AlLaO6PbTi (P4_2/mmc) by PBEsol (remark: doubtful) => CBM effective mass 1.33 m_0
Si11Sn (R3) by LDA (remark: doubtful: the gap is so narrow that the bands may be inverted) => CBM effective mass 0.27 m_0
As4Sb2STe8 (C2/m) by r²SCAN+rVV10 (remark: doubtful: the gap is so narrow that the bands may be inverted) => CBM effective mass 0.12 m_0
AlInN4Sc2 (R3m), +1.5% equibiaxial strain in (0001), other strain components zero by PBEsol => CBM effective mass 0.44 m_0
chalcopyrite AgGaSe2 (I-42d), cell parameters taken from NaGaSe2 by r2SCAN => CBM effective mass 0.09 m_0
GeSi10Sn5 (P2) by mBJ => CBM effective mass 0.27 m_0
CdMg2O4Zn (P4/mmm) by r²SCAN+rVV10 => CBM effective mass 0.23 m_0
HfLi8O6 (R-3) by r2SCAN (remark: doubtful) => CBM effective mass 1.54 m_0
SSeZr (C2/m), cell parameters taken from SnSSe by LDA (remark: doubtful) => CBM effective mass 0.51 m_0
Sb4GaVS10 (Cm) by PBE => CBM effective mass 1.03 m_0
GeN8Si5 (Pm), (001)-plane biaxial strain: +3% by GFN1-xTB (tight binding) => CBM effective mass 1.04 m_0
C8GeSi7 (Cm) by PBEsol (remark: doubtful) => CBM effective mass 0.35 m_0
O5Ta2 (Pmm2), +3% uniaxial deformation along [010] by PBEsol => CBM effective mass 0.53 m_0
C2HfSi (P6_3mc) by PBE => CBM effective mass 0.50 m_0
F2LiRb (C2/c), uniaxially strained by +2.4% along [100], zero transverse strain by PBE+D3(BJ) => CBM effective mass 0.55 m_0
Mg4O7Zn3 (R-3m) by PBEsol => CBM effective mass 0.29 m_0